RPBE//r2SCAN+rVV10 run on α-cristobalite SiO2(101) surface with a single-silanol density of 4.9 nm⁻², reaction O-SiH(NMe2)2* → O-SiH(NMeCH2)* + HNMe2 (hydrogen transfer between ligands; following O-H* + SiH(NMe2)3 → O-SiH(NMe2)2* + HNMe2; the grafted Si is bonded to one O of the surface), A = 1.63 nm² per surface cell (remark: not checked against measurements; a lower path may exist) finished: activation barrier = 2.54 eV
ωB97M-V//r2SCAN+rVV10 with a CCSD(T) cluster correction run on H-terminated Si(110) except at the reaction site, reaction SiH2CH3* → SiH* + CH4(g) (elimination from an adsorbed fragment; the group's CH3 leaves with one of its own H atoms) at two bonded surface atoms (Ge-SiH2CH3 and Ge-H), A = 1.25 nm² per surface cell (remark: not checked against measurements) finished: activation energy from the start of the reaction path = 2.93 eV, ΔE‡_rev (adsorbed products) = 1.08 eV
HSE06-D3(BJ)//r2SCAN+rVV10 run on (-111)-oriented β-ZrF4 surface, ligand transfer F* + Si(CH3)4 → CH3* + SiF(CH3)3, which hands CH3 to a top Zr atom (originally bonded to 6 F), surface area of 1.80 nm² per cell (remark: r2SCAN+rVV10 missed its lab check on barriers) finished: barrier height measured from the adsorbed state = 1.98 eV, transition-state energy relative to the separated reactants = 1.43 eV, barrier for the reverse step, starting from the adsorbed products = 1.44 eV, overall barrier including desorption (largest rise from any state to a later one) = 1.98 eV
r2SCAN+rVV10 run on β-Si3N4(0001) with 6.0 OH and 6.0 NH per nm², etch step (*N)2(*NH)SiF + HF(g) + HF(g) → (*N)2SiF2···*NH2 + HF(g) (HF adding across the Si-N back bond (to *NH), with a second HF as the proton's relay), 1.50 nm² cell (remark: this method missed its lab check on barriers; a higher saddle may lie on the way; the surface is metastable, as it has a lower form) finished: barrier height ΔE‡ above the adsorbed pre-reaction complex = 0.66 eV, transition-state energy relative to the separated reactants = -0.46 eV, reverse activation energy from an intermediate = 0.20 eV, overall energy barrier (largest increase from any state to a subsequent one, including desorption) = 1.31 eV